AgTa3O8 [Ibam]
functional: r²SCAN
average Bader volume of Ag: 17.6 Å³
average Bader volume of Ta: 8.7 Å³
average Bader volume of O: 11.2 Å³

orthorhombic Cr4Nb2Si5 [Ibam, #72]
functional: r²SCAN
average Bader charge of Nb: 0.98 e
average Bader charge of Cr: 0.48 e
average Bader charge of Si: -0.77 e

tetragonal MoSb4V4 [I4/m, #87]
functional: r²SCAN
principal EFG component Vzz at the V site: 1.85 ×10²¹ V/m²
(Vxx − Vyy)/Vzz at the V site: 0.95
unsigned quadrupole coupling constant (QCC) of V: 2.32 MHz
highest NQR transition frequency for V: 0.449 MHz
principal EFG component Vzz at the Mo site: -5.34 ×10²¹ V/m²
(Vxx − Vyy)/Vzz at the Mo site: 0.00

Ti6WIn [R-3m]
functional: r²SCAN
free-carrier plasma frequency: 1.67 eV
square root of the mean-square Fermi velocity: 1.46 ×10⁵ m/s
ρλ: 27.8 ×10⁻¹⁶ Ω m²
minimum plasma frequency: 1.20 eV
highest plasma frequency ωp in any direction: 1.86 eV
ρ × λ (best axis): 23.1 ×10⁻¹⁶ Ω m²

orthorhombic Ba2La3Cu2CmO10 [Amm2, #38]
functional: r2SCAN shifted to the HSE06 gap
refractive index in the long-wavelength limit: 2.08
high-frequency relative permittivity: 4.32
n(589 nm): 2.13
long-wavelength birefringence: 0.028
birefringence at a wavelength of 589 nm: 0.042
Abbe number: 30

cubic Co4Cu3LaO12 [Im-3, #204]
functional: r2SCAN+U
dNN(Cu–O): 1.86 Å
dNN(Co–O): 1.92 Å
dNN(La–O): 2.57 Å

monoclinic I2LuO2Sc [C2/m, #12]
functional: r2SCAN+rVV10 shifted to the HSE06 gap
principal refractive index at 589 nm (axis close to the bc-plane normal): 2.13
index of refraction for b-polarized light (589 nm): 2.14
refractive index at 589 nm at 9° to the c axis: 2.22

orthorhombic AlScSn [Cmcm, #63]
functional: r²SCAN
DOS at the Fermi level (SOC included): 0.38 per eV per atom

cubic GeS4Se4V4 [F-43m, #216]
functional: r²SCAN
perceptual lightness L*: 61
color coordinate a*: -2
CIELAB b*: -7
chroma C*: 8

SrLa3Ru [Pm-3m]
functional: r²SCAN
free-carrier plasma frequency: 2.88 eV
square root of the mean-square Fermi velocity: 3.91 ×10⁵ m/s
ρλ: 24.7 ×10⁻¹⁶ Ω m²

rhombohedral O4PuU [R-3m, #166]
functional: r2SCAN+U
site-projected magnetic moment of U: 1.61 μ_B
site-projected magnetic moment of Pu: 3.78 μ_B

tetragonal BaGa3Ni [I4mm, #107]
functional: r²SCAN
principal EFG component Vzz at the Ba site: 5.02 ×10²¹ V/m²
(Vxx − Vyy)/Vzz at the Ba site: 0.00
unsigned quadrupole coupling constant (QCC) of Ba: 28.6 MHz
highest NQR transition frequency for Ba: 14.3 MHz
principal EFG component Vzz at the Ni site: -0.60 ×10²¹ V/m²
(Vxx − Vyy)/Vzz at the Ni site: 0.00